DFT results

With PET-OMat-S+D3(BJ) (machine-learned potential), we obtain for a sheet of SnSSe in C2/m (2 layers) a cleaving energy of 0.4 J m⁻².

With r2SCAN meta-GGA, we obtain for the (101) surface of LaRu2P2 (lanthanum ruthenium phosphide) in I4/mmm (3.8 Å slab) a DOS within ~0.2 eV of EF of 1.135 states/eV per atom.

Calculations on the (001) surface of Fe2N in Pbcn (9.5 Å film) with DFT (PBEsol) yield a DOS within ~0.2 eV of EF of 0.974 states/eV per atom, a degree of spin polarisation around EF of -46.19 % and a maximum spin magnetic moment on a single atom of 2.451 Bohr magnetons.

With GFN1-xTB (tight binding), we obtain for ordered Sn0.5Ge0.25Si0.25 in P3m1 a Hill-averaged shear modulus GH of 18.88 GPa, a modulus of elasticity (Hill average) of 50.92 GPa, an elastic tensor component C11 of 76.49 GPa, an elastic tensor component C12 of 44.08 GPa, an elastic tensor component C13 of 39.97 GPa and an elastic tensor component C33 of 105.6 GPa.

With DFT (PBE), we obtain for the (001) surface of Mo2CoS4 (molybdenum cobalt sulfide) in C2/m (5.4 Å slab) a surface energy γ of 1.6 J m⁻².

With DFT (PBEsol), we obtain for ordered AlP0.2Sb0.2As0.6 in Cm an average volume per atom of 24 Å3/atom.

With rigid-ion Morse (force field), we obtain for Zn2SnO4 (dizinc stannate) in Pbam an average volume per atom of 11 Å3/atom.

With DFT-LDA, we obtain for Bi1 Sb3 Se6 in R3m a heat of formation of -0.3 eV/atom.

Calculations on the Ni-Fe compound NiFe in Cmmm with DFT (PBE) yield a unit-cell parameter a of 3.583 Å, a cell length b of 10.74 Å, a cell length c of 3.538 Å, a D_calc of 8.381 g/cm³, an average nearest-neighbor distance of 2.509 Å and a shortest interatomic distance of 2.501 Å. In experiments on NiFe (tetrataenite, P4/mmm), the density is 8.275 g/cm³ (calculated from cell).

With DFT (PBE), we obtain for InAs (indium monoarsenide) in I-4m2 a DOS within ~0.4 eV of EF of 0.405 states/eV per atom.

With PET-OMat-S (machine-learned potential), we obtain for theta-tantalum(III) nitride (11-20) (10.3 Å slab) a surface energy γ of 2.6 J m⁻².

Calculations on the (11-20) surface of CaTlScN2 (calcium thallium scandium nitride) in R3m (5.1 Å slab) with DFT (PBEsol) yield an average nearest-neighbor distance of 2.126 Å, a film thickness t from the outermost nuclear positions of 4.035 Å and a shortest interatomic distance of 1.915 Å.

Calculations on S substituting for I (S_I) (site 1 of 2) in I3 P3 Sc8 in P-1 (substituted fraction x = 1/6) with DFT (PBE) yield a unit-cell parameter a of 3.801 Å, a cell length b of 6.839 Å, a cell length c of 12.65 Å, a ⟨dNN⟩ (dopant site, 6-fold coordination) of 2.526 Å and a volumetric strain based on volume per atom of -3.315 %.

Calculations on Br substituting for Se (Br_Se) (site 4 of 4) in Mg5ZnSe6 (magnesium zinc selenide) in Cmmm (dopant: Br, 16.7%) with PBE+D3 yield a computed largest energy gap near the Fermi level of 0.697 eV and a computed gap between the highest occupied and lowest unoccupied levels of 0.000 eV.

Calculations on Al1 C1 N3 Nb2 Ta1 in Pmm2 with r2SCAN meta-GGA (remark: doubtful: the cell and its end members may not have kept one structure) yield an enthalpy of mixing ΔH_mix from the Pmm2 end members Nb3AlCN3 and Ta3AlCN3 of 10.93 meV per atom.

Calculations on Hf3Fe3PbGe2 (hafnium iron lead germanide) in P-62m with SevenNet-0 (machine-learned potential) yield an elastic tensor component C44 of 49.80 GPa, a maximum zone-centre vibrational frequency of the computational cell of 235.5 1/cm, a Poisson's ratio (Voigt–Reuss–Hill average) of 0.332, a longitudinal sound speed in the polycrystalline material of 3.625 km s⁻¹, a vt (polycrystal) of 1.820 km s⁻¹ and an elastic Debye temperature θD of 238.5 K.

Calculations on ordered Cd0.75Zn0.25Te in P-43m with Stillinger-Weber (force field) yield an average volume per atom of 33 Å3/atom.

Calculations on GaBN2 in P3m1 with r2SCAN meta-GGA yield a unit-cell parameter a of 2.887 Å, a cell length c of 4.786 Å, a D_calc of 5.219 g/cm³, an average nearest-neighbor distance of 1.653 Å and a shortest interatomic distance of 1.502 Å.

Calculations on the (11-20) surface of GaAl2PAs2 in P3m1 (7.9 Å film) with HSE06@PBE yield a conduction band minimum below the vacuum level of 4.0 eV.

With DFT (PBEsol), we obtain for Ge substituting for Ga (Ge_Ga) in ordered Ga0.2Al0.8N in R3m (substituted fraction x = 1/4) a unit-cell parameter a of 3.113 Å, a cell length c of 38.08 Å, a ⟨dNN⟩ (dopant site, 4-fold coordination) of 1.884 Å and a volumetric strain based on volume per atom of -0.063 %.

Calculations on the (010) surface of RuRhCoAl3 in Amm2 (8.3 Å film) with MACE-MPA-0 (machine-learned potential) yield a surface energy γ of 2.2 J m⁻².

With DFT (PBE), we obtain for a neutral native O interstitial (O_i) in Li16 N8 Nb2 O1 in R-3 (27 atoms per supercell, pure elements as reference) a formation energy E_f of -0.5 eV.

Calculations on the (100) surface of Ag-Ni-In compound AgNiIn in I4mm (6.3 Å slab) with DFT (PBEsol) yield a work function φ of 4.3 eV.

Calculations on CdB4Sn in Pmmm with r2SCAN+rVV10 yield a DOS within ~0.4 eV of EF of 0.273 states/eV per atom.

Calculations on Al1 In2 N1 P2 (11-20) in P3m1 (7.7 Å slab) with PBEsol+D3(BJ) (remark: doubtful: it includes the strain energy of another functional's geometry) yield a surface energy γ of 1.0 J m⁻².

Calculations on ordered Ge0.5Si0.5O2 (110) in I4_1md (6.5 Å slab) with DFT (PBE) yield a valence band maximum below the vacuum level of 8.4 eV.

Calculations on a neutral Se-site vacancy (V_Se) in ordered ZnSe0.25Te0.75 in P-4m2 (32 atoms per supercell, pure elements as reference) with DFT (PBEsol) yield a formation energy E_f of 3.2 eV.

With DFT (PBE), we obtain for In5GaP3As3 in P31m a computed Eg of 0.0 eV.

Calculations on the (110) surface of zinc-blende BeS in F-43m (5.2 Å film) with r2SCAN meta-GGA yield a conduction band minimum below the vacuum level of 4.0 eV.

Calculations on the (001) surface of Co in Fm-3m (20.8 Å film) with EAM (force field) yield a surface energy γ of 2.5 J m⁻². Measurements on Co (Fm-3m) find a mean surface energy of 2.282 J/m² (high temperature, near melting point).

Calculations on B2 nickel monoaluminide (110) in Pm-3m (6.1 Å slab) with DFT (PBE) yield a DOS within ~0.2 eV of EF of 0.507 states/eV per atom.

With HSE06@PBE, we obtain for the (11-20) surface of MgHgS2 in R3m (4.1 Å film) a computed lowest direct band-gap energy E_dir of 3.842 eV.